With DFT-r2SCAN, we obtain for NiSi(001) contact to Si(001) with arsenic substituted for silicon at the interface (1.12×10¹⁴ atoms/cm²) (remark: an idealized interface; this method failed its lab check) an electron Schottky barrier height of 0.55 eV and a ΦBp of 0.23 eV.
Calculations on Fm-3m NbC(100) on P-4m2 InGaP2(112) [zincblende (110)] with r²SCAN+rVV10 with HSE06 band edges (remark: this method failed a lab check: a barrier's change between two metals on one substrate) yield an n-type SBH of 0.93 eV and a p-type SBH of 0.85 eV.
Calculations on the orthorhombic TaB(111)/cubic IrAs₃(110) interface with r²SCAN+rVV10 with HSE06 band edges (remark: this method failed a lab check: a barrier's change between two metals on one substrate) yield an n-type SBH of 1.07 eV and a p-type SBH of -0.34 eV.
Calculations on the hexagonal Zr₅Al₃C(0001)/cubic Li₂O(111) interface with r²SCAN+rVV10 with HSE06 band edges (remark: this method failed a lab check: a barrier's change between two metals on one substrate) yield an n-type SBH of 2.90 eV and a p-type SBH of 3.76 eV.
Calculations on InGaP₂(001) contacted by VGe₂ with r²SCAN with HSE06 band edges (remark: this method failed its lab check) yield an n-type SBH of 0.85 eV and a p-type SBH of 0.88 eV.
With r²SCAN with HSE06 band edges, we obtain for TiGe2 on ZnTe(001) (remark: this method failed a lab check: a barrier's change between two contacts on one III–V crystal; this method failed a lab check: a barrier's change between two nitrides or other such compounds on Si or Ge) an n-type SBH of 1.21 eV and a p-type SBH of 0.75 eV.
With r²SCAN with hybrid band edges, we obtain for amorphous Ca0.9Ta0.1O1.15 on GaN (remark: a learned potential made the glass; this method failed a lab check: barrier for electrons) a conduction band offset (Ca₀.₉Ta₀.₁O₁.₁₅ relative to GaN) of 1.524 eV.
With r²SCAN with HSE06 band edges, we obtain for TiSi on Si(110), with segregated As (remark: this method failed its lab check) an n-type SBH of 0.42 eV and a p-type SBH of 0.70 eV.
Calculations on the cubic Th(111)/trigonal BaZnO₂(0001) interface with r²SCAN+rVV10 with HSE06 band edges (remark: this method failed a lab check: a barrier's change between two metals on one substrate) yield an n-type SBH of 0.39 eV and a p-type SBH of 3.59 eV.
Calculations on In₂AsP(001) contacted by NiSi with r²SCAN with HSE06 band edges (remark: this method failed a lab check: a barrier's change between two contacts on one III–V crystal; this method failed a lab check: a barrier's change between two nitrides or other such compounds on Si or Ge) yield an n-type SBH of 0.11 eV and a p-type SBH of 0.64 eV.
With r²SCAN+rVV10 with HSE06 band edges, we obtain for Pt₃Sn(111)/monolayer GeSe (remark: the sheet didn't stay whole; this method failed a lab check: a barrier's change between two contacts, against spectra) an n-type SBH of 1.227 eV and a p-type SBH of 0.643 eV.
Calculations on Y3Ge5 on diamond(110) with r²SCAN with HSE06 band edges (remark: this method failed its lab check) yield an n-type SBH of 4.12 eV and a p-type SBH of 1.18 eV.
Calculations on As in place of Si at the interface of Mo(110) on 4H-SiC(0001) (1.22×10¹⁴ per cm²) with DFT-r2SCAN (remark: the cell has a built-in field; a lone dopant may differ; an idealized interface; this method failed its lab check on Si and Ge) yield an electron Schottky barrier height of 1.60 eV and a ΦBp of 1.00 eV.
Calculations on c-BN(110) contacted by CoAl with r²SCAN with HSE06 band edges (remark: this method failed its lab check) yield an n-type SBH of 2.71 eV and a p-type SBH of 3.07 eV.
Calculations on RuAl(110)/fluorite-structured CaF₂(110) with r²SCAN+rVV10 with HSE06 band edges yield an n-type SBH of 3.60 eV.
With r²SCAN with HSE06 band edges, we obtain for BeTe(001) contacted by Rh₂Si (remark: this method failed a lab check: a barrier's change between two contacts on one III–V crystal; this method failed a lab check: a barrier's change between two nitrides or other such compounds on Si or Ge) an n-type SBH of 2.14 eV and a p-type SBH of 0.27 eV.
With r²SCAN+rVV10 with HSE06 band edges, we obtain for Au(001)/rock salt-structured KBr(110) an n-type SBH of 2.85 eV.
Calculations on amorphous ErTaO4 on monolayer WS2 with r²SCAN with hybrid band edges (remark: a learned potential made the glass; this method failed its lab check; 4f levels left out) yield a conduction band offset (ErTaO₄ relative to WS₂) of 1.552 eV and a valence band offset (barrier for holes) of 2.058 eV.
With r²SCAN+rVV10 with HSE06 band edges, we obtain for Ga(010)/BaO-ended cubic perovskite-structured BaZrO₃(001) an n-type SBH of 0.72 eV.
With DFT-r2SCAN, we obtain for Si(001)/NiSi(010) heterointerface with Sn atoms occupying Si sites (1.69×10¹⁴ atoms/cm²) (remark: an idealized interface; this method failed its lab check) an electron Schottky barrier height of 0.46 eV and a ΦBp of 0.32 eV.
With r²SCAN+rVV10 with HSE06 band edges, we obtain for the cubic ScRh₃(111)/rhombohedral Al₂O₃(0001) interface (remark: this method failed a lab check: a barrier's change between two metals on one substrate) an n-type SBH of 4.38 eV and a p-type SBH of 3.82 eV.
Calculations on GdSi on Si(110), with segregated Zr with r²SCAN with HSE06 band edges (remark: this method failed its lab check; 4f levels left out) yield an n-type SBH of 0.46 eV and a p-type SBH of 0.66 eV.
With r²SCAN+rVV10 with HSE06 band edges, we obtain for Pnma TiSi(110) on Fm-3m AgCl(100) (remark: this method failed a lab check: a barrier's change between two metals on one substrate) an n-type SBH of 0.62 eV and a p-type SBH of 1.74 eV.
With r²SCAN+rVV10 with HSE06 band edges, we obtain for the hexagonal Ti₂AlC(0001)/monoclinic AlNbO₄(001) interface (remark: this method failed a lab check: a barrier's change between two metals on one substrate) an n-type SBH of 0.33 eV and a p-type SBH of 4.78 eV.